[DFT (r2SCAN)] 4H-SiC [P63mc], interstitial W, 4H polytype, charge +2: Bader charge of C (one atom 2.4 Å from the defect's centre) = -2.59 e, Bader charge of Si (mean over 2 atoms 2.5 Å from the defect's centre) = 2.71 e, Bader charge of Si (one atom 2.7 Å from the defect's centre) = 2.74 e, Bader charge of Si (mean over 2 atoms 3.6 Å from the defect's centre) = 2.74 e, Bader charge of C (one atom 3.6 Å from the defect's centre) = -2.73 e
[rev-vdW-DF2] lone ruthenium atom on a free-standing one-layer 1H-TaS₂ membrane with one vacant S column (two S atoms missing), in its adsorbed configuration (remark: the same calculation in r2SCAN+rVV10 missed its lab check): distance from the sheet's mid-plane = 1.19 Å
[ωB97M-V//ωB97X-D3(BJ)] the gas-phase dissociation SnOI2⁺ → SnI2⁺ (rearranged) + O (remark: not checked against measurements): dissociation energy at 0 K = 2.21 eV
[DFT (r2SCAN)] Al_Hf in the W(110)/a-HfO₂/W(110) stack with 6.2 excess O per nm², 7-fold O-coordinated site in a-HfO₂, 9.3 Å from the electrode's outermost plane at interface 2, 8.8×10¹³ cm⁻² (remark: one site in one model; not checked against measurements): formation energy at the electrode's Fermi level (against fcc Al and hcp Hf) = 0.49 eV
[HSE06 ΔSCF on r2SCAN+rVV10 geometries] SiO₂ (amorphous, dried, strained and exposed Si, free OH: 1.4/nm²), C atom (in CO2; bonded to 2 O, and to O of the surface) of reacted CO2 (inserted into a surface Si-O bond), 0.69 nm⁻² coverage (remark: its lab check passed, but had no case like this; one small patch, and a learned potential made the glass; the surface is metastable, as it has a lower form; other products may be lower; less sure, as electrons probably drifted into a level that the hole pulls down): core-level C 1s binding energy (from the vacuum level of the adsorbate-free surface, calibrated to one measured line) = 296.67 eV
[r2SCAN+rVV10] Al (111): work function = 4.14 eV
[ωB97X-D3(BJ)] transition state for the gas-phase ligand-exchange reaction MoO₂Cl₂ + SiH₂I₂ → MoO₂ClI + SiH₂ClI, on the S = 0 spin surface: magnitude of the imaginary frequency = 110 cm-1, total Hirshfeld charge on the first reactant's atoms = -0.07 e
[r2SCAN+rVV10] Si0.5Ge0.5(100)-(2×1), with one H on each dimer atom, etch step (*Si)SiF3 + HF(g) + H2O(g) → *SiH + H2O(g) + SiF4(g) (HF breaking the last Si-Si back bond, with H2O as the proton's relay; once the site has reacted with 2 HF), at the Si that starts bonded to F at 1.58, F at 1.59, F at 1.59 and Si at 2.33 Å, whose 2.33 Å bond breaks, 1.22 nm² cell (remark: may include the relief of strain in an etched pit; one random arrangement of the alloy): change in the cell's outward dipole (after the step, with any gaseous product gone, from the surface before the step) = 0.20 e Å
[ωB97M-V/SMD//B3LYP-D4 with no outer waters and a literature proton hydration energy] the aqueous equilibrium [Ru(NH3)2(H2O)4]³⁺ ⇌ [Ru(NH3)2(OH)(H2O)3]²⁺ + H⁺ (remark: this method missed its lab check; the method's mean absolute error on like measurements is 4.1 log units): pKa at 25 °C = -5.6, standard Gibbs energy of reaction at 25 °C = -31.8 kJ/mol
[hybrid DFT (HSE06)] zincblende InP [F4̄3m], In-site Fe: distance from the Fe atom to its nearest neighbour, P (charge 0) = 2.38 Å, displacement of the Fe atom from the lattice site (charge 0) = 0.03 Å, distance from the Fe atom to its nearest neighbour, P (charge -1) = 2.41 Å, displacement of the Fe atom from the lattice site (charge -1) = 0.05 Å
[DLPNO-CCSD(T)/CBS//B3LYP-D4 plus ωB97M-V/SMD solvation] aqueous-phase oxidation of SiH₂F-SiH₃ (a model cluster for silicon) by HO₂⁻ at the Si-Si bond, 3 additional explicit water molecules, 1 M etchant, stepwise oxidation (remark: this method missed its lab check): Gibbs energy barrier at 25 °C (largest rise from the reactants or any minimum reached first) = 32.0 kJ/mol, log10 of the Eyring rate per bond in s⁻¹ (25 °C, 1 mol/L of etchant) = 7.2
[r2SCAN+rVV10] MeOH adsorbed on bare GaAs(110), coverage 0.74 per nm², intact: net Bader charge on the adsorbate = 0.01 e, vacuum level shift on adsorption = -0.53 eV